BaCaOS (P6_3mc) was studied in PBEsol+U (remark: without LO-TO splitting), where its highest Γ-point phonon frequency equals 541 1/cm.
CaMg2Cu2 (I4/mmm) was studied in MS2 (remark: doubtful: it includes the strain energy of another functional's geometry), where its formation energy equals 0.0 eV per atom.
Ge5Si2C (Cmm2) was studied in MS-B86bl, where its formation energy equals 0.3 eV per atom.
Within PET-MAD-S 1.6 (machine-learned potential), LaRu2SiAs (I4mm) (-0.5% biaxial strain in the (001) plane) is found to have a lowest optical phonon frequency at Γ (imaginary shown as negative) of 96.87 1/cm.